Simulation summary

[r2SCAN+rVV10] Sn2TeSe in R3m: Sn 5s electron count per atom (filled states) = 1.9, E_F-referenced center of mass of the occupied Sn 5s partial DOS = -6.62 eV, Sn 5p electron count per atom (filled states) = 1.9, Te 5s electron count per atom (filled states) = 1.8, E_F-referenced center of mass of the occupied Te 5s partial DOS = -11.64 eV, Te 5p electron count per atom (filled states) = 4.3
[r²SCAN] LaCuSiN in P4/nmm: La 5d electron count per atom (filled states) = 1.7, E_F-referenced center of mass of the occupied La 5d partial DOS = -3.20 eV, La 4f electron count per atom (filled states) = 0.2, E_F-referenced center of mass of the occupied La 4f partial DOS = -2.31 eV, Cu 3d electron count per atom (filled states) = 9.7, E_F-referenced center of mass of the occupied Cu 3d partial DOS = -3.84 eV
[r²SCAN] La2Ni3Si in P63/mmc: Si 3p electron count per atom (filled states) = 3.0, E_F-referenced center of mass of the occupied Si 3p partial DOS = -3.16 eV
[r²SCAN] Co2La2NP2 in C2/m, monoclinic: La 5d electron count per atom (filled states) = 2.0, E_F-referenced center of mass of the occupied La 5d partial DOS = -3.06 eV, La 4f electron count per atom (filled states) = 0.2, E_F-referenced center of mass of the occupied La 4f partial DOS = -1.99 eV, Co 3d electron count per atom (filled states) = 7.8, E_F-referenced center of mass of the occupied Co 3d partial DOS = -2.42 eV
[r²SCAN] K3O3SV in P21/m, monoclinic: K 3p electron count per atom (filled states) = 6.0, centre of gravity of the occupied K 3p states with respect to the top of the valence band = -12.33 eV, V 3d electron count per atom (filled states) = 3.1, centre of gravity of the occupied V 3d states with respect to the top of the valence band = -3.02 eV, O 2p electron count per atom (filled states) = 4.9, centre of gravity of the occupied O 2p states with respect to the top of the valence band = -2.23 eV
[r²SCAN] Ga2In5Sn4 in P2/m, monoclinic: In 5s electron count per atom (filled states) = 1.4, E_F-referenced center of mass of the occupied In 5s partial DOS = -4.54 eV, In 5p electron count per atom (filled states) = 1.7, E_F-referenced center of mass of the occupied In 5p partial DOS = -3.66 eV, Ga 4s electron count per atom (filled states) = 1.4, E_F-referenced center of mass of the occupied Ga 4s partial DOS = -5.21 eV
[r²SCAN] CeGe3Ir in I4mm, tetragonal: Ge 4s electron count per atom (filled states) = 1.4, E_F-referenced center of mass of the occupied Ge 4s partial DOS = -8.90 eV, Ge 4p electron count per atom (filled states) = 2.6, E_F-referenced center of mass of the occupied Ge 4p partial DOS = -3.80 eV
[r²SCAN] Gd6C3Cl5 in C2/m: Gd 5d electron count per atom (filled states) = 1.8, E_F-referenced center of mass of the occupied Gd 5d partial DOS = -3.20 eV, Gd 4f electron count per atom (filled states) = 7.1, E_F-referenced center of mass of the occupied Gd 4f partial DOS = -5.09 eV, C 2p electron count per atom (filled states) = 3.3, E_F-referenced center of mass of the occupied C 2p partial DOS = -1.77 eV
[r2SCAN+rVV10] NH4SmHP3O10 in P-1: N 2p electron count per atom (filled states) = 4.2, centre of gravity of the occupied N 2p states with respect to the top of the valence band = -6.62 eV, H 1s electron count per atom (filled states) = 0.4, centre of gravity of the occupied H 1s states with respect to the top of the valence band = -6.76 eV, Sm 5d electron count per atom (filled states) = 1.1, centre of gravity of the occupied Sm 5d states with respect to the top of the valence band = -3.36 eV
[r²SCAN] C2SeTeY4 in P-6m2, hexagonal: Y 4d electron count per atom (filled states) = 1.9, C 2p electron count per atom (filled states) = 3.4, E_F-referenced center of mass of the occupied C 2p partial DOS = -1.56 eV, Te 5s electron count per atom (filled states) = 1.6, E_F-referenced center of mass of the occupied Te 5s partial DOS = -11.42 eV, Te 5p electron count per atom (filled states) = 4.6
[r²SCAN] AuLa6Rh3 in P21/m, monoclinic: La 5d electron count per atom (filled states) = 2.1, E_F-referenced center of mass of the occupied La 5d partial DOS = -1.93 eV, La 4f electron count per atom (filled states) = 0.2, E_F-referenced center of mass of the occupied La 4f partial DOS = -2.17 eV, Rh 4d electron count per atom (filled states) = 8.3, E_F-referenced center of mass of the occupied Rh 4d partial DOS = -2.74 eV
[r²SCAN] Fe2GaY6 in Immm, orthorhombic: Ga 4p electron count per atom (filled states) = 2.6, E_F-referenced center of mass of the occupied Ga 4p partial DOS = -1.57 eV
[r2SCAN+rVV10] Cl8Hg2Pu in P-1, triclinic: Hg 5d electron count per atom (filled states) = 9.9, centre of gravity of the occupied Hg 5d states with respect to the top of the valence band = -5.43 eV, Pu 6d electron count per atom (filled states) = 2.2, Pu 5f electron count per atom (filled states) = 4.9, centre of gravity of the occupied Pu 5f states with respect to the top of the valence band = -1.22 eV, Cl 3p electron count per atom (filled states) = 5.4
[r²SCAN] BiMnO6Pb in P-31c, trigonal: Pb 6s electron count per atom (filled states) = 1.5, E_F-referenced center of mass of the occupied Pb 6s partial DOS = -6.36 eV, Pb 6p electron count per atom (filled states) = 0.9, E_F-referenced center of mass of the occupied Pb 6p partial DOS = -4.35 eV, Bi 6s electron count per atom (filled states) = 1.0, E_F-referenced center of mass of the occupied Bi 6s partial DOS = -9.82 eV
[r²SCAN] Au5Ca3 in P-62m, hexagonal: Au 5d electron count per atom (filled states) = 9.8, E_F-referenced center of mass of the occupied Au 5d partial DOS = -4.69 eV
[r²SCAN] CrCmS3 in Pnma: Cr 3d electron count per atom (filled states) = 4.7, centre of gravity of the occupied Cr 3d states with respect to the top of the valence band = -2.55 eV, Cm 6d electron count per atom (filled states) = 1.9, Cm 5f electron count per atom (filled states) = 7.1, centroid of the occupied Cm 5f PDOS (VBM set to zero) = -3.33 eV, S 3p electron count per atom (filled states) = 4.6
[r²SCAN] GeIn2Ir2RhY3 in Amm2, orthorhombic: Ge 4p electron count per atom (filled states) = 2.8, E_F-referenced center of mass of the occupied Ge 4p partial DOS = -3.37 eV
[r²SCAN] Y2AgIn3 in P3m1: Y 4d electron count per atom (filled states) = 2.1, E_F-referenced center of mass of the occupied Y 4d partial DOS = -2.11 eV, Ag 4d electron count per atom (filled states) = 9.7, E_F-referenced center of mass of the occupied Ag 4d partial DOS = -5.16 eV, In 5s electron count per atom (filled states) = 1.1, E_F-referenced center of mass of the occupied In 5s partial DOS = -6.20 eV
[r²SCAN] Al8Fe4Np in I4/mmm, tetragonal: Al 3p electron count per atom (filled states) = 2.2, E_F-referenced center of mass of the occupied Al 3p partial DOS = -3.71 eV
[r²SCAN] AlGaGeMg in Pm, monoclinic: Ga 4s electron count per atom (filled states) = 1.2, E_F-referenced center of mass of the occupied Ga 4s partial DOS = -6.13 eV, Ga 4p electron count per atom (filled states) = 2.3, E_F-referenced center of mass of the occupied Ga 4p partial DOS = -3.93 eV, Al 3p electron count per atom (filled states) = 2.0, E_F-referenced center of mass of the occupied Al 3p partial DOS = -4.50 eV
[r²SCAN] Bi2O7Y2 in Fd-3m, cubic: O 2p electron count per atom (filled states) = 5.0, E_F-referenced center of mass of the occupied O 2p partial DOS = -3.73 eV
[r²SCAN] AgO8S2Y in R-3, rhombohedral: O 2p electron count per atom (filled states) = 4.9, centre of gravity of the occupied O 2p states with respect to the top of the valence band = -3.11 eV
[r²SCAN] CoPt2Sn4 in R-3m: Co 3d electron count per atom (filled states) = 7.8, E_F-referenced center of mass of the occupied Co 3d partial DOS = -2.13 eV, Pt 5d electron count per atom (filled states) = 9.0, E_F-referenced center of mass of the occupied Pt 5d partial DOS = -4.05 eV, Sn 5s electron count per atom (filled states) = 1.5, E_F-referenced center of mass of the occupied Sn 5s partial DOS = -7.60 eV
[r2SCAN+rVV10] Mn5Te8 in C2/m: Mn 3d electron count per atom (filled states) = 5.4, E_F-referenced center of mass of the occupied Mn 3d partial DOS = -3.65 eV, Te 5s electron count per atom (filled states) = 1.9, E_F-referenced center of mass of the occupied Te 5s partial DOS = -11.45 eV, Te 5p electron count per atom (filled states) = 4.5, E_F-referenced center of mass of the occupied Te 5p partial DOS = -3.04 eV